formula, symmetry, functional, formation energy [eV atom⁻¹]
CdSiAsP, I2₁2₁2₁, r2SCAN+rVV10, -0.23
AgPt₂Ca₂, Immm, r²SCAN, -0.82